With r2SCAN+rVV10, we obtain for a surface O atom (bonded to Hf, and to Hf of the adsorbate; accepting an H bond from O; level with the adsorbate-free surface's top heavy atom) beside the adsorbed product of the step O-H* + HfCp(NMe2)3 → O-Hf(NMe2)3* + CpH on OH-terminated m-HfO<sub>2</sub>(-111) (terminal OH: 2.3 nm⁻², bridging OH: 2.3 nm⁻²) (adsorbate coverage of 0.76 per nm²) (remark: the product may have lower forms) an interatomic distance between bonded O and Hf atoms of 2.06 Å, a d(O–Hf_ads) of 1.92 Å and a H···A hydrogen-bond length (accepted from O) of 1.88 Å.